## α-cristobalite SiO2(101) at a surface chlorine coverage of 4.9 nm⁻², C atom (in C2H6Al; bonded to 3 H and Al; one of 2 alike) of reacted AlMe3 (split into C2H6AlCl (with Cl from the slab, with no bond to the surface) and CH3 (on Si)), surface coverage 0.61 nm⁻²
r2SCAN+rVV10 results
remark: other products may be lower
bond length C-H: 1.09 Å
bond length C-Al: 1.94 Å
height above the adsorbate-free surface's top heavy atom: 2.8 Å

## amorphous In-Ga-Zn-O (In:Ga:Zn = 10:1:1), In atom (bonded to 4 O; to 5 O without the defect; 2.34 Å from the defect) at an O vacancy (charge +2; the missing O was bonded to 4 In; nearest metals In at 2.0 Å, In at 2.2 Å, In at 2.3 Å, In at 2.3 Å and Ga at 3.4 Å)
r2SCAN results
remark: not checked against measurements; a learned potential made the glass; without the cell's charged background, about 0.2 eV higher per unit of positive charge; with the core hole its sign may differ
initial-state In 1s binding-energy shift (relative to its element's mean in the defect-free film): 0.22 eV
initial-state In 1s binding-energy shift (relative to the same atom without the defect): 0.11 eV

## gaseous Ru(CO)4(OH2), name: aquatetracarbonylruthenium
binary-encounter-Bethe (BEB) theory on G0W0 levels//ωB97X-D3(BJ) results
remark: not checked against measurements
total electron-impact ionization cross section at 50 eV: 18.9 Å²
total electron-impact ionization cross section at 70 eV: 20.7 Å²
total electron-impact ionization cross section at 100 eV: 20.9 Å²
total electron-impact ionization cross section at 200 eV: 17.6 Å²
total electron-impact ionization cross section at 500 eV: 10.9 Å²
total electron-impact ionization cross section at 1000 eV: 6.73 Å²

## amorphous In-Ga-Zn-O (In:Ga:Zn = 2:1:3), Zn atom (bonded to 5 O; to 4 O without the defect; 4.00 Å from the defect) at an O vacancy (charge 0; the missing O was bonded to 1 Ga and 3 Zn; nearest metals Ga at 1.6 Å, Zn at 1.7 Å, Zn at 1.9 Å, Zn at 2.4 Å and Zn at 3.4 Å)
r2SCAN results
remark: such values missed their lab check; a learned potential made the glass; the sign means little, as η is near 1
quadrupole coupling C_Q of ⁶⁷Zn: -8.8 MHz
field-gradient asymmetry η: 0.90

## 4H-SiC (P63mc), interstitial Pt, 4H polytype, neutral, 1e20 defects/cm³, 300 K, relaxation-time approximation
PBEsol (partly with r2SCAN force constants) + T-matrix and Boltzmann transport results
remark: the same calculation in r2SCAN missed its lab check; from a small supercell, whose images affect the defect strongly
phonon frequency (below which 50% of the heat is carried): 4.7 THz
phonon mean free path (below which 50% of the heat is carried): 76 nm

## the gas-phase dissociative ionization e⁻ + Cr(CO)4(N2) → Cr(CO)3(N2)⁺ + CO + 2 e⁻
B2GP-PLYP-D3(BJ)//ωB97X-D3(BJ) results
remark: this method's mean absolute error is over its lab check's limit
thermochemical threshold energy at 0 K: 9.30 eV

## theta-alumina, N-Ga pair (N_O–Ga_Al), ground-state configuration in each charge state
DD-r2SCAN results
remark: the supercell may bias an open shell's anisotropy; not checked against measurements
slope of the formation energy with tensile biaxial strain in the (001) plane (charge 0): -124 meV/%
slope of the formation energy with tensile strain under uniaxial stress along [100] (charge 0): -41 meV/%

## the gas-phase oxidative addition PtCl2(CO)2 + GeH4 → PtH(GeH3)Cl2(CO)2
ωB97X-D3(BJ) results
activation entropy at 298 K and 1 bar (from separated reactants, singlet path): -124.0 J/(mol K)
zero-point contribution to the activation enthalpy (from separated reactants, singlet path): 0.6 kJ/mol

## gas-phase dissociation CrO2H(NMe2) → Cr(O)H(NMe2) + O
CCSD(T)//ωB97X-D3(BJ) results
remark: not checked against measurements; some of this molecule's thresholds have a large triples correction
bond dissociation energy at 0 K: 5.85 eV

## amorphous HfSiO4, reaction Si-O + NH3 → Si-NH2 + H-O of one molecule with one Si-O bond, at one 1.59 Å bond picked for a low product, with the attacked Si bonded to 4 O, and the leaving O to 1 Si and 1 Hf at an angle of 103° to the bond, at the transition state
r2SCAN+rVV10 results
remark: a learned potential made the glass; the highest of 2 saddles
imaginary wavenumber with the rest of the glass held still: 1033 cm-1
distance from the attacked Si to the leaving O: 1.79 Å
distance from the attacked Si to the molecule's N: 1.83 Å
distance from the molecule's N to the transferred H: 1.40 Å
distance from the leaving O to the transferred H: 1.14 Å

## platinum (Pt) (Fm-3m), (301) slab, unreconstructed (100) vicinal
LDA on rescaled PBEsol geometries results
remark: not checked against measurements
work function: 5.84 eV
measured: Pt (fcc (A1), Fm-3m): work function 5.3 eV (thermionic)

## F_O in low-density a-InGaZnO4 (5.53 g/cm³), Fermi level at E_c, reference states 1/2 F2 and 1/2 O2, first shell of the O site before defect formation: Ga 1.90 Å, Zn 2.02 Å, In 2.11 Å, Zn 2.12 Å
r2SCAN results
remark: a learned potential made the glass; not checked against measurements; one site in one model; it settled at another place or with other bonds
formation energy (charge +1): -1.28 eV

## reaction NiCp(NO)* → Ni(Cp)* + NO* on Al/Ni-terminated NiAl(110) precovered with 10.7 H per nm², 0.94 nm² of surface per periodic cell
harmonic transition-state theory on rev-vdW-DF2 results
remark: this method missed its lab check on clean surfaces' barriers; the layer rearranges into a higher form than its reference, and a lower one may exist; the barrier may be too high, as the path starts above the reactants' lowest state; may be too fast, as any rise to the separated fragments isn't counted
log10 of the forward rate constant in s⁻¹ (200 °C): 3.2
log10 of the forward rate constant in s⁻¹ (300 °C): 4.9
log10 of the forward rate constant in s⁻¹ (400 °C): 6.1

## Ge(111) with one H bonded to every outermost Ge atom, etch step I(g) → I (on its neighbour Ge), with the surface's Ge-Ge (the named bond) parted, which frees GeI3 (the first reaction of I• near the Ge-Ge back bond of (*Ge)GeI3), simulation cell with a 1.25 nm² cross-section parallel to the surface
HSE06-D3(BJ)//r2SCAN+rVV10 with a ωB97M-V cluster correction results
remark: not checked against measurements; without the halogen atom's spin-orbit coupling
adsorption energy before reaction (negative if bound): -0.45 eV
reaction energy (from the separated reactants to the product): -0.88 eV

## N2H4* → 2 NH2* step on the Ir(211) surface at an EtCp precoverage of 1.6 per nm², 1.82 nm² of surface per periodic cell
rev-vdW-DF2 results
N-N distance in the transition state (breaking bond): 1.75 Å
magnitude of the transition state's imaginary frequency (rigid slab): 460 cm-1
net Bader charge on the adsorbate in the transition state: 0.05 e
zero-point correction to the forward barrier: -0.08 eV

## a shorted capacitor of wurtzite Al0.67Sc0.33N (0001) between Ti-ended TiN(111) electrodes, 8 cation planes thick, ordered alloy with zigzag chains of the rarer cation, rock-salt TiN strained to fit the film, abrupt single-domain model, with Hf in place of all the outermost cations at its top interface, at the bottom electrode
r2SCAN+rVV10 results
remark: this method missed its lab check; the electrode is strained by up to 5.6%; includes any change in the interface's bonding
change in the electron barrier on polarization switching (pointing away from the electrode minus toward it): -1.32 eV
effective screening length: -0.052 Å

## chlorinated rutile TiO2(110), with 2.6 terminal Cl and 2.6 bridging Cl per nm², surface Ti atom (bonded to 5 O and Cl; 2.7 Å below the adsorbate-free surface's top heavy atom) beside reacted F2 (split into 2 × F (on Ti)), surface coverage 0.87 nm⁻²
HSE06 ΔSCF on r2SCAN+rVV10 geometries results
remark: its lab check passed, but had no case like this; its calibration, in a metal, may not carry over; other products may be lower; less sure, as electrons probably drifted into a level that the hole pulls down; less sure for a transition metal in a compound
core-level Ti 2p3/2 binding energy (from the vacuum level of the adsorbate-free surface, calibrated to one measured line): 464.47 eV

## amorphous In-Ga-Zn oxide (In:Ga:Zn = 4:1:1), O atom (of a hydroxyl; neighbours In at 2.28 Å (which has 6 O), In at 2.41 Å (6 O), In at 2.48 Å (6 O); H at 0.965 Å; 0.97 Å from the defect) at interstitial H (charge +1; as a hydroxyl; nearest metals In at 2.7 Å, Zn at 2.7 Å, Zn at 2.8 Å, In at 2.8 Å and In at 2.9 Å), 1 eV broadening, energy scale calibrated to ZnO's measured peak
LAK with a full core hole on r2SCAN geometries results
remark: such values missed their lab check; a learned potential made the glass
onset of the O K-edge absorption (where the cross-section reaches 0.25 Mb): 532.49 eV
centroid of the O K-edge absorption (over 528 to 548 eV): 538.67 eV
peak energy of the O K-edge absorption (1st of 2 peaks): 534.6 eV
peak energy of the O K-edge absorption (2nd of 2 peaks): 536.0 eV

## amorphous HfO2 surface with 6.7 OH groups per nm², band of the Si-O stretch of O bonded to Hf and Si (one mode per cell) at the reacting site after the step O-H* + SiMe3(NMe2) → O-SiMe3* + HNMe2, cell covering 1.2 square nanometres
PBEsol results
remark: not checked against measurements; one small patch, and a learned potential made the glass; the product may have lower forms; rough, from few k-points
infrared intensity (per cell, summed over both in-plane directions): 320 km/mol

## gallium zinc oxide (amorphous, 1 Ga per 5 Zn), Ga atom (bonded to 4 O at 1.82 to 1.87 Å), defect-free quenched configuration #7
r2SCAN results
remark: such values missed their lab check; a learned potential made the glass; the sign means little, as η is near 1
quadrupole coupling C_Q of ⁷¹Ga: 7.8 MHz
field-gradient asymmetry η: 0.97

## lone In adatom at a square-microfaceted A step on Cu(111)
transition-state theory on RPBE with r2SCAN+rVV10's prefactor results
remark: the same calculation in r2SCAN+rVV10 missed its lab check on barriers
rate per path of hopping along the step's foot (25 °C): 2.7e+10 s⁻¹
rate per path of hopping along the step's foot (100 °C): 6.2e+10 s⁻¹

## β-gallium oxide (C2/m), S-Mg pair (S_O–Mg_Ga), charge +1, on the Ga site with 6 O at 1.94 to 2.07 Å and the O site with 3 Ga at 1.84 to 1.94 Å, atom: S with 1 O at 1.70 Å, 2 Ga at 2.24 to 2.38 Å and 1 Mg at 2.68 Å, part of the defect
r2SCAN results
Bader charge of S (ground state): -0.07 e

## gaseous RuH(iPr-amd)(CO)2⁻, doublet, anion of: dicarbonyl(N,N'-diisopropylacetamidinato)hydridoruthenium
ωB97X-D3(BJ) results
Hirshfeld charge on the Ru atom: 0.22 e
Hirshfeld charge on the lone H on the central Ru: -0.14 e
Hirshfeld charge on the N,N'-diisopropylacetamidinato ligand: -0.47 e
least positive Hirshfeld charge on one carbonyl ligand: -0.31 e
most positive Hirshfeld charge on one carbonyl ligand: -0.29 e
Hirshfeld spin population on the Ru atom: 0.55

## As–As bonded As dangling bond with two further Ga back-bonds, close to the Al2O3-on-As-terminated GaAs(001) interface, 1.6 Å into the GaAs from interface 2, the lower As-terminated (001) face of GaAs against Al2O3, total charge +1, reaction: As-H + H in a bond of the channel → bare As + H2
r2SCAN results
remark: one path at one site in one model; a route with other bond changes is lower; the bonds that change differ from those named; an end point may not be fully relaxed; the path dips below its end; not checked against measurements
reverse barrier: 0.65 eV

## amorphous In-Ga-Zn-O (In:Ga:Zn = 1:4:1), O atom (bonded to 1 Ga and 2 Zn; 2.76 Å from the defect) at an O vacancy holding two H (charge +2; as one H on metal and a hydroxyl; the missing O was bonded to 3 Ga; nearest metals Ga at 1.5 Å, Zn at 2.9 Å, Ga at 3.0 Å, Ga at 3.0 Å and Ga at 3.0 Å)
LAK on r2SCAN geometries results
remark: such values missed their lab check; a learned potential made the glass; includes a lasting rearrangement of the glass
quadrupole coupling C_Q of ¹⁷O: 4.61 MHz

## H-terminated Si(110) (one H per surface Si) after addition of 3.2 HF per nm², recoil ejection of H from the surface, outward normal impulse on the hydrogen atom, bound to 1 surface silicon atom and recessed 0.03 Å from the highest atom, 1.25 nm² simulation cell at 0 K
HSE06 on r2SCAN geometries results
remark: the same calculation in r2SCAN missed its lab check on differences between elements' cohesive energies
frozen-atom removal energy (to take neutral H far away with every atom frozen): 3.84 eV

## titanium trialuminide (Al3Ti) (I4/mmm), isolated [110] nanowire with a diameter of 0.47 nm, made, D0₂₂ phase, 6 atoms per 1D unit cell, Al4Ti2
PBEsol on rescaled r2SCAN geometries results
remark: this method missed its lab check on elements' work functions; partly reconstructed from the ideal cut; counted from a Fermi level inside its gap
work function: 4.04 eV

## gaseous InMe(vinyl), name: methyl(vinyl)indium
binary-encounter-Bethe (BEB) theory on G0W0 levels//ωB97X-D3(BJ) results
remark: not checked against measurements
electron-impact ionization rate coefficient (Maxwellian electrons, kT = 2 eV): 8.5e-16 m³/s
electron-impact ionization rate coefficient (Maxwellian electrons, kT = 3 eV): 4.8e-15 m³/s
electron-impact ionization rate coefficient (Maxwellian electrons, kT = 5 eV): 2.4e-14 m³/s
electron-impact ionization rate coefficient (Maxwellian electrons, kT = 10 eV): 1.1e-13 m³/s

## HF adsorbed on the Si-terminated TaSi2(10-12) surface pre-covered by 19.6 F nm⁻², 1.53 nm² of surface per periodic cell
rev-vdW-DF2 results
remark: this method missed its lab check on clean surfaces; the surface itself rearranges; the layer rearranges into a lower form than its reference; the layer has a lower arrangement that the search missed; may include a further rebuilding of the surface; it binds differently on the clean surface
change in adsorption energy from the clean surface (positive if weaker): -0.37 eV

## fluorinated r-GeO2(110) with 5.6 terminal F and 5.6 μ-F per nm², etch step *GeF2 + *O + HF(g) + HF(g) → *GeF2-F + *O-H + HF(g) (HF splitting its H-F bond over GeF2 and O, with a second HF as the proton's relay), initial Ge coordination: O at 1.84, O at 1.84, O at 1.86, O at 1.86, F at 1.92, F at 1.92 Å, lateral cell area 1.07 nm²
r2SCAN+rVV10 results
remark: sensitive to the slab's thickness
highest occupied level of the slab (before the step, relative to vacuum): -9.76 eV
lowest unoccupied level of the slab (before the step, relative to vacuum): -7.01 eV
change in the cell's outward dipole (at the transition state, from the surface before the step): 0.05 e Å

## O interstitial at the SiO2/Si0.5Ge0.5(001) interface (Si0.5Ge0.5 strained to Si), 0.8 Å into Si0.5Ge0.5 from interface 2, Si coordination 2 (charge 0) and 2 (charge -2)
HISS results
remark: one site in one model; one charge is only metastable; its rebonding leaves an atom further out short of a bond; not converged with the cell's size; its depth differs with its charge; the same calculation in HSE06 missed its lab check
transition level above valence band of Si0.5Ge0.5 (0/-1): 3.04 eV
transition level above valence band of Si0.5Ge0.5 (0/-2): 2.06 eV

## HfZrO4 (Pc), Al on Hf's site next to Al on Hf's site, polar orthorhombic phase, Hf and Zr in alternate (001) planes, charge -1, spin 1/2, about C1 symmetry, nucleus: Hf with 7 O at 2.05 to 2.31 Å, 3.61 Å from the atom with the most spin
PBEsol on HSE06 geometries results
remark: this charge is never the stable one; the isotropic part lacks core polarization
isotropic ¹⁷⁷Hf hyperfine coupling a: -8.59 MHz
axial ¹⁷⁷Hf hyperfine coupling b (A∥ = a + 2b): 0.53 MHz